Calculated properties

In3NAsSb (P3m1), Si substituting for As, 1 in 4
functional: PBE
unit-cell edge length a: 4.142 angstrom
c: 10.69 angstrom
average bond length at the dopant site (4 nearest neighbors): 2.548 angstrom
relative change in volume per atom: -1.064 %

Cd2ZnTe3 (P3m1), In substituting for Zn, 1 in 4
functional: PBEsol
unit-cell edge length a: 4.546 angstrom
c: 11.06 angstrom
average bond length at the dopant site (4 nearest neighbors): 2.917 angstrom
relative change in volume per atom: 3.128 %

laitakarite (Bi4Se3) (R-3m)
functional: PBE+D3(BJ)
unit-cell edge length a: 4.280 angstrom
c: 39.40 angstrom
expt.: a = 4.27, c = 39.97 Å (laitakarite type)

Cd3SeTe2 (P3m1)
functional: PBEsol
unit-cell edge length a: 4.495 angstrom
c: 22.06 angstrom